Calculated properties

Calculations on carbon substituting for phosphorus (C_P) in tetragonal ordered Ga0.5Al0.5P in #122 (in the growth that favours it most) with r²SCAN with HSE06 band edges yield a defect formation energy E^f for a mid-gap Fermi level of 1.27 eV. Calculations on a (11-20)-oriented rhombohedral Br3RhTe6 surface in #167 (Br termination above Te2Br2) with r²SCAN+rVV10 yield a specific surface energy of 0.2 J m⁻². Calculations on a (10-14)-oriented rhombohedral AgCoF3 surface in #167 (F termination above AgCoF, from the bulk band edges) with HSE06 yield an E_vac − E_CBM of 4.1 eV. With r2SCAN, we obtain for a (100)-oriented monoclinic CoMg13 surface in #12 (Mg termination above 2 Mg) an on-site magnetic moment μ of the outermost Co atoms of 1.71 Bohr magnetons. Calculations on cubic ordered In0.75Al0.25Sb in #215 with r²SCAN+rVV10 with HSE06 band edges yield a p-type limit of E_F − E_V of -0.55 eV and an n-type pinning energy below the conduction band minimum of -0.42 eV. With r²SCAN+rVV10, we obtain for rhombohedral BiInSe3 in #160 an E_hull of 4 meV/atom, a crystal binding energy relative to isolated atoms of 3.21 eV atom⁻¹, a mass density of 6.85 g/cm³ and a formation energy per atom including spin-orbit coupling of -0.501 eV atom⁻¹. Calculations on the (010) surface of NaHgPO4 in Cmcm (ending in half a plane of O over Hg, from the bulk band edges) with HSE06 yield a valence band maximum below the vacuum level of 7.8 eV. With r2SCAN, we obtain for a random mixed crystal of Zn0.9Mg0.1SiAs2 in #122 an average Mg–As bond length of 2.56 Å and an average Zn–As bond length of 2.45 Å. Calculations on the aluminum-calcium pair (Al_Zr–Ca_Zr) in monoclinic zirconium dioxide in #14 with r2SCAN (remark: the host may rearrange around Al_Zr–Ca_Zr(0); the host may rearrange around Al_Zr–Ca_Zr(-1)) yield an E(1-/0) - E_VBM of 0.10 eV. Calculations on the (10-11) surface of CdSnAsP in R3m (ending in half a plane of As over Cd) with r²SCAN+rVV10 yield a vacuum work function of 5.1 eV. Calculations on the (301) surface of Co5Ni4 in I4/mmm (ending in Co5Ni4 over Co5Ni4) with r2SCAN yield an outward shift δz of outer Ni atoms with respect to mid-slab of 0.00 Å and an outward shift δz of outer Co atoms with respect to mid-slab of -0.06 Å. Calculations on nickel substituting for zinc (Ni_Zn) in ZrCuSiAs-type AsLaOZn in #129 with r²SCAN with HSE06 band edges yield an emission FWHM at room temperature for electron capture in charge state 0 of 0.26 eV.